Calculated properties

Within PET-OMAD-S (machine-learned potential), a (001) slab of Pd$_{4}$SrSi$_{2}$ [P4$_{2}$/mnm] (film 3.8 angstroms in thickness) is found to have a surface energy of 1.37 J/m2.
In substituting for Ga in Y2ScGa2 [P4/mbm] (1 in 12) was studied in DFT-r2SCAN, where its lattice constant a equals 7.531 Å, its lattice constant c equals 4.254 Å, its mean distance from the doped site to its nearest neighbour equals 2.692 Å and its change in volume per atom equals 1.237 %.
Mg2Zn2SiGeO8 [Cm] was studied in DFT-PBEsol, where its formation energy equals -2.10 eV/atom.
Within PBEsol+D3(BJ), a (100) slab of ZnBaO$_{2}$ [Pnma] (film 11.9 angstroms in thickness) is found to have an electron affinity of 0.79 eV.